rhombohedral lanthanum sesquioxide (La2O3) (space group R-3) | r²SCAN shifted to the HSE06 gap | zero-frequency electronic refractive index: 1.94 | ion-clamped dielectric constant: 3.78 | index of refraction n for 589 nm light: 1.98 | double refraction at long wavelengths: 0.055 | double refraction for 589 nm light: 0.058 | Abbe number: 35 [experimental value: La2O3 (P-3m1): refractive index 2.03 (at 589 nm), electronic permittivity 4 (from refractive index squared)]
tetragonal Sr2SmCu2TaO8 (space group P4/mmm) | r²SCAN shifted to the HSE06 gap | zero-frequency electronic refractive index: 2.22 | ion-clamped dielectric constant: 4.92 | index of refraction n for 589 nm light: 2.36 | double refraction at long wavelengths: 0.274 | double refraction for 589 nm light: 0.386 | Abbe number: 8.8
monoclinic AgAsOSe (space group P2_1) | r²SCAN shifted to the HSE06 gap | zero-frequency electronic refractive index: 2.55 | ion-clamped dielectric constant: 6.52 | index of refraction n for 589 nm light: 2.91 | double refraction at long wavelengths: 0.146 | double refraction for 589 nm light: 0.336 | energy at which direct absorption first reaches 1 per micrometre: 2.20 eV
orthorhombic La2OSe2 (space group Pnma) | r²SCAN+rVV10 shifted to the HSE06 gap | zero-frequency electronic refractive index: 2.47 | ion-clamped dielectric constant: 6.09 | index of refraction n for 589 nm light: 2.63 | double refraction at long wavelengths: 0.147 | double refraction for 589 nm light: 0.197 | energy at which direct absorption first reaches 1 per micrometre: 3.04 eV
Pb2CdUO8 (space group Cmmm) | r²SCAN shifted to the HSE06 gap | zero-frequency electronic refractive index: 2.23 | ion-clamped dielectric constant: 4.95 | index of refraction n for 589 nm light: 2.34 | double refraction at long wavelengths: 0.165 | double refraction for 589 nm light: 0.181 | energy at which direct absorption first reaches 1 per micrometre: 3.04 eV
orthorhombic AgBiOS (space group Pcca) | r²SCAN shifted to the HSE06 gap | zero-frequency electronic refractive index: 2.93 | ion-clamped dielectric constant: 8.59 | index of refraction n for 589 nm light: 3.25 | double refraction at long wavelengths: 0.103 | double refraction for 589 nm light: 0.184 | energy at which direct absorption first reaches 1 per micrometre: 2.55 eV
tetragonal sodium europium chromium oxide NaEuCr2O8 (space group I-4m2) | r²SCAN shifted to the HSE06 gap | zero-frequency electronic refractive index: 2.00 | ion-clamped dielectric constant: 3.98 | index of refraction n for 589 nm light: 2.06 | double refraction at long wavelengths: 0.136 | double refraction for 589 nm light: 0.160 | Abbe number: 19
monoclinic lithium calcium gallium phosphide LiCaGaP2 (space group C2/m) | r²SCAN shifted to the HSE06 gap | zero-frequency electronic refractive index: 2.86 | ion-clamped dielectric constant: 8.19 | index of refraction n for 589 nm light: 3.24 | double refraction at long wavelengths: 0.143 | double refraction for 589 nm light: 0.161 | energy at which direct absorption first reaches 1 per micrometre: 1.83 eV
triclinic MnSnGe2Br8 (space group P-1) | r²SCAN+U+rVV10 shifted to the HSE06 gap | zero-frequency electronic refractive index: 2.28 | ion-clamped dielectric constant: 5.21 | index of refraction n for 589 nm light: 2.44 | double refraction at long wavelengths: 0.057 | double refraction for 589 nm light: 0.076 | Abbe number: 9.6
orthorhombic silver copper zirconium sulfide AgCuZrS3 (space group Cmcm) | r²SCAN shifted to the HSE06 gap | zero-frequency electronic refractive index: 3.11 | ion-clamped dielectric constant: 9.65 | index of refraction n for 589 nm light: 3.58 | double refraction at long wavelengths: 0.311 | double refraction for 589 nm light: 0.533 | energy at which direct absorption first reaches 1 per micrometre: 1.44 eV
orthorhombic Rb2SrI3Br (space group Immm) | r²SCAN+rVV10 shifted to the HSE06 gap | zero-frequency electronic refractive index: 1.71 | ion-clamped dielectric constant: 2.94 | index of refraction n for 589 nm light: 1.75 | double refraction at long wavelengths: 0.025 | double refraction for 589 nm light: 0.029 | Abbe number: 26
tetragonal magnesium zinc oxide MgZnO2 (space group I-42d) | r²SCAN shifted to the HSE06 gap | zero-frequency electronic refractive index: 1.78 | ion-clamped dielectric constant: 3.15 | index of refraction n for 589 nm light: 1.81 | double refraction at long wavelengths: 0.003 | double refraction for 589 nm light: 0.004 | Abbe number: 27
orthorhombic thorium sulfide Th2S5 (space group Pbcn) | r²SCAN shifted to the HSE06 gap | zero-frequency electronic refractive index: 3.04 | ion-clamped dielectric constant: 9.25 | index of refraction n for 589 nm light: 3.42 | double refraction at long wavelengths: 0.439 | double refraction for 589 nm light: 0.735 | Abbe number: 4.5
trigonal actinium cobalt iridium oxide AcCoIrO6 (space group P312) | r²SCAN+U shifted to the HSE06 gap | zero-frequency electronic refractive index: 2.58 | ion-clamped dielectric constant: 6.64 | index of refraction n for 589 nm light: 3.38 | double refraction at long wavelengths: 0.069 | double refraction for 589 nm light: 0.372 | energy at which direct absorption first reaches 1 per micrometre: 1.89 eV
Ta3SBr6Cl (space group P3m1) | r²SCAN+rVV10 shifted to the HSE06 gap | zero-frequency electronic refractive index: 2.58 | ion-clamped dielectric constant: 6.64 | index of refraction n for 589 nm light: 2.46 | double refraction at long wavelengths: 0.338 | double refraction for 589 nm light: 0.422 | energy at which direct absorption first reaches 1 per micrometre: 1.59 eV
monoclinic thallium plutonium iodide TlPuI4 (space group C2/m) | r²SCAN+rVV10 shifted to the HSE06 gap | zero-frequency electronic refractive index: 2.08 | ion-clamped dielectric constant: 4.33 | index of refraction n for 589 nm light: 2.17 | double refraction at long wavelengths: 0.097 | double refraction for 589 nm light: 0.114 | energy at which direct absorption first reaches 1 per micrometre: 2.53 eV
monoclinic RbSb2F7 (space group P2_1/c) | r²SCAN+rVV10 shifted to the HSE06 gap | zero-frequency electronic refractive index: 1.63 | ion-clamped dielectric constant: 2.64 | index of refraction n for 589 nm light: 1.65 | double refraction at long wavelengths: 0.043 | double refraction for 589 nm light: 0.047 | Abbe number: 39
hexagonal tungsten silicide (space group P6_222) | r²SCAN shifted to the HSE06 gap | zero-frequency electronic refractive index: 4.89 | ion-clamped dielectric constant: 23.9 | index of refraction n for 589 nm light: 5.88 | double refraction at long wavelengths: 0.067 | double refraction for 589 nm light: 0.834 | energy at which direct absorption first reaches 1 per micrometre: 1.23 eV [experimental value: WSi2 (C11b, I4/mmm): refractive index 3.369 (single crystal, at 400 nm, along c, reflectivity and ellipsometry)]
monoclinic CuV2(P2O7)2 (space group P2_1/c) | r²SCAN+U shifted to the HSE06 gap | zero-frequency electronic refractive index: 1.72 | ion-clamped dielectric constant: 2.94 | index of refraction n for 589 nm light: 1.81 | double refraction at long wavelengths: 0.045 | double refraction for 589 nm light: 0.145 | energy at which direct absorption first reaches 1 per micrometre: 2.58 eV
stetindite (cerium(IV) orthosilicate) | r²SCAN shifted to the HSE06 gap | zero-frequency electronic refractive index: 2.09 | ion-clamped dielectric constant: 4.36 | index of refraction n for 589 nm light: 2.22 | double refraction at long wavelengths: 0.054 | double refraction for 589 nm light: 0.049 | Abbe number: 9.1
C21H14BrClN2 (space group P-1) | r²SCAN+rVV10 shifted to the HSE06 gap | zero-frequency electronic refractive index: 1.88 | ion-clamped dielectric constant: 3.52 | index of refraction n for 589 nm light: 1.95 | double refraction at long wavelengths: 0.416 | double refraction for 589 nm light: 0.490 | Abbe number: 17
ZrP2S6 (space group R3) | r²SCAN+rVV10 shifted to the HSE06 gap | zero-frequency electronic refractive index: 2.53 | ion-clamped dielectric constant: 6.40 | index of refraction n for 589 nm light: 2.76 | double refraction at long wavelengths: 0.248 | double refraction for 589 nm light: 0.318 | Abbe number: 7.1
Cr2BrCl3 (space group Pm) | r²SCAN+U+rVV10 shifted to the HSE06 gap | zero-frequency electronic refractive index: 1.85 | ion-clamped dielectric constant: 3.43 | index of refraction n for 589 nm light: 1.89 | double refraction at long wavelengths: 0.138 | double refraction for 589 nm light: 0.148 | Abbe number: 30
monoclinic K2Na2IO6 (space group C2/m) | r²SCAN shifted to the HSE06 gap | zero-frequency electronic refractive index: 1.96 | ion-clamped dielectric constant: 3.83 | double refraction at long wavelengths: 0.506 | double refraction for 589 nm light: 0.766 | energy at which direct absorption first reaches 1 per micrometre: 1.25 eV | computed offset of the absorption onset above the band gap: 0.10 eV
tetragonal magnesium gallium vanadium oxide MgGaVO4 (space group P4_1) | r²SCAN+U shifted to the HSE06 gap | zero-frequency electronic refractive index: 1.91 | ion-clamped dielectric constant: 3.64 | index of refraction n for 589 nm light: 1.96 | double refraction at long wavelengths: 0.049 | double refraction for 589 nm light: 0.066 | Abbe number: 21
Dy3InS6 (space group Pnnm) | r²SCAN shifted to the HSE06 gap | zero-frequency electronic refractive index: 2.67 | ion-clamped dielectric constant: 7.12 | index of refraction n for 589 nm light: 2.89 | double refraction at long wavelengths: 0.082 | double refraction for 589 nm light: 0.140 | energy at which direct absorption first reaches 1 per micrometre: 2.42 eV
rhombohedral rubidium silver selenide Rb3AgSe2 (space group R-3c) | r²SCAN+rVV10 shifted to the HSE06 gap | zero-frequency electronic refractive index: 1.92 | ion-clamped dielectric constant: 3.68 | index of refraction n for 589 nm light: 2.02 | double refraction at long wavelengths: 0.220 | double refraction for 589 nm light: 0.270 | Abbe number: 12
cubic cadmium zinc telluride CdZn3Te4 (space group P-43m) | r²SCAN+rVV10 shifted to the HSE06 gap | zero-frequency electronic refractive index: 2.72 | ion-clamped dielectric constant: 7.39 | index of refraction n for 589 nm light: 3.09 | energy at which direct absorption first reaches 1 per micrometre: 2.08 eV | computed offset of the absorption onset above the band gap: 0.03 eV | energy at which direct absorption first reaches 10 per micrometre: 3.17 eV
orthorhombic SrCm2O4 (space group Cmcm) | r²SCAN shifted to the HSE06 gap | zero-frequency electronic refractive index: 2.06 | ion-clamped dielectric constant: 4.24 | index of refraction n for 589 nm light: 2.11 | double refraction at long wavelengths: 0.095 | double refraction for 589 nm light: 0.116 | Abbe number: 26
monoclinic Eu2Mg(BO3)2 (space group C2/m) | r²SCAN shifted to the HSE06 gap | zero-frequency electronic refractive index: 1.88 | ion-clamped dielectric constant: 3.52 | index of refraction n for 589 nm light: 1.95 | double refraction at long wavelengths: 0.109 | double refraction for 589 nm light: 0.136 | energy at which direct absorption first reaches 1 per micrometre: 2.81 eV
monoclinic yttrium nickel cobalt oxide Y2NiCoO6 (space group P2_1/c) | r²SCAN+U shifted to the HSE06 gap | zero-frequency electronic refractive index: 2.69 | ion-clamped dielectric constant: 7.21 | index of refraction n for 589 nm light: 4.17 | double refraction at long wavelengths: 0.064 | double refraction for 589 nm light: 0.860 | energy at which direct absorption first reaches 1 per micrometre: 2.07 eV
orthorhombic FrHCl2 (space group Immm) | r²SCAN+rVV10 shifted to the HSE06 gap | zero-frequency electronic refractive index: 1.57 | ion-clamped dielectric constant: 2.48 | index of refraction n for 589 nm light: 1.59 | double refraction at long wavelengths: 0.152 | double refraction for 589 nm light: 0.163 | Abbe number: 48